DFT results

Compound & Case & Functional & Remark & Result \\
\hline
a-SiO2 terminated by OH at an areal density of 4.1 nm⁻² & band of the O-H stretch of weakly hydrogen-bonded OH bonded to Si (one mode per cell) at the reacting site after the step O-H* + SiHCl3 → O-SiHCl2* + HCl, 1.5 nm² supercell & r2SCAN+rVV10 & one small patch, and a learned potential made the glass; the product may have lower forms & mean length of the bonds involved in the stretch 0.966 Å; bond-parallel Cartesian force constant k∥ between the two bonded atoms 46.9 eV/Å²; H···Cl hydrogen-bond length 2.34 Å \\
aqueous SiF3-F + H3PO4 reaction (Si-F cleavage) & 3 additional explicit H₂O, etchant at 1 mol L⁻¹, associative reaction path & r2SCAN-D4/SMD//B3LYP-D4 & this method missed its lab check & overall free-energy barrier ΔG‡ (25 °C, largest climb from the reactants or any earlier minimum) 55.3 kJ mol⁻¹; log10 k (Eyring, per bond, k in s⁻¹, 25 °C, 1 M etchant) 3.1 \\
InGaZnO4 (amorphous, low density, 5.24 g/cm³) & Zn atom (neighbours O at 1.95, 2.03 and 2.09 Å; H at 1.53 Å; nearest metal Zn at 2.96 Å; 1.53 Å from the defect) at an O vacancy holding one H (charge -1; as H on metal; the missing O was bonded to 2 In and 1 Zn; nearest metals In at 1.6 Å, In at 1.8 Å, Zn at 2.2 Å, Zn at 2.6 Å and In at 3.4 Å) & LAK on r2SCAN geometries & such values missed their lab check; a learned potential made the glass; metals trap two of the electrons, and in HSE06 such forms are almost never as stable as charge +1 & C_Q (e²qQ/h) of ⁶⁷Zn -33.4 MHz; quadrupole asymmetry parameter η 0.63 \\
clean (110) facet of W & reaction [C8H18O3P]H* + HfCp(NMe2)3 → [C8H18O3P]Hf(C5H5)(NMe2)2* + HNMe2 (HfCp(NMe2)3 = (cyclopentadienyl)tris(dimethylamido)hafnium) at a full inhibitor layer of octylphosphonic acid (bound by OctPO3H2 → PC8H18O3* + ½ H2; 5.4 per nm²), 1.48 nm² surface unit cell & r2SCAN+rVV10 & not checked against measurements; from a constrained structure, not a true saddle & transition-state energy relative to the separated reactants 8.98 eV; energy barrier with respect to the adsorbed state 9.55 eV \\
Ge-doped tetragonal Hf0.5Zr0.5O2 (P42/nmc) with 6.25% of the cation sites substituted & +1% biaxial strain relative to the polar phase's (001) plane, lowest-energy orientation for this phase, one Hf15Zr15Ge2O64 SQS cell & LDA & not checked against measurements; the tetragonal cell is distorted, and is tetragonal only on average & mean optical dielectric constant 5.21 \\
a-InZnO (In:Zn = 1:3) & Zn atom (bonded to 4 O; 3.51 Å from the defect) at an O vacancy (charge 0; the missing O was bonded to 1 In and 3 Zn; nearest metals Zn at 1.7 Å, In at 1.9 Å, Zn at 2.1 Å, Zn at 2.4 Å and Zn at 3.2 Å) & HSE06 on r2SCAN geometries & such values missed their lab check; a learned potential made the glass; it may ionize in a larger cell; the sign means little, as η is near 1 & C_Q (e²qQ/h) of ⁶⁷Zn 18.4 MHz \\
gas-phase dissociation In(NMe2)3⁺ → In(NMe2)2⁺ + NMe2 & - & ωB97M-V//ωB97X-D3(BJ) & not checked against measurements; a ground state's spin is unsure & dissociation energy D_0 1.69 eV \\
gaseous Si(O)Me & name: methyloxosilicon & PBE0-D3(BJ)//ωB97X-D3(BJ) & not checked against measurements & VIE 9.05 eV; IE_ad 8.25 eV; vertical electron affinity (VEA) 1.47 eV; adiabatic EA 1.75 eV; vertical electron detachment energy of the anion 1.89 eV \\